First-principles data

compound & system & theory & remark & switching barrier [meV per formula unit] & energy of the reversed state relative to the start, with the dopants left in place [meV per formula unit] & spontaneous polarization (half the charge switched along c) [μC/cm²] \\
\hline
polar orthorhombic (Pca21) Hf0.25Zr0.75O2 with Mg on 3.12% of the cation sites and compensating vacancies on 1.56% of the O sites & stress-free, one quasi-random Zr24Hf7MgO63 cell, uniform polarization reversal through the tetragonal structure & DFT-LDA & not checked against measurements & 32.1 & 8.7 & 51.8 \\